ωB97M-V//r2SCAN+rVV10 with a CCSD(T) cluster correction run on α-cristobalite SiO₂(101) with single silanols (one OH per surface Si) at 4.9 per nm², reaction O-Si(nPr)Cl2* + H2O → O-Si(nPr)Cl(OH)* + HCl (co-reactant's ligand exchange; following O-H* + Si(nPr)Cl3 → O-Si(nPr)Cl2* + HCl; the grafted Si is bonded to one O of the surface), 1.63 nm² cell (remark: r2SCAN+rVV10 missed its lab check on barriers) finished: ΔE‡ (largest minimum-to-saddle-point energy rise) = 0.72 eV, ETS relative to separated reactants = 0.19 eV, reverse reaction barrier, largest minimum-to-saddle-point rise = 0.86 eV
HISS run on monoclinic HfO2 [P21/c], C on O's site next to Sn on Hf's site, on the O site with 4 Hf neighbours at a mean 2.20 Å, net spin 1 μB at charge -1 and 0 μB at charge -2 (remark: one charge is never the lowest (negative U); such barriers missed their lab check, and real ones can be far lower) finished: height of the crossing point above the initial-state minimum in the configuration coordinate diagram, electron capture at q = -1 = 0.80 eV, activation barrier for capture of an electron at charge -1, Marcus model = 0.78 eV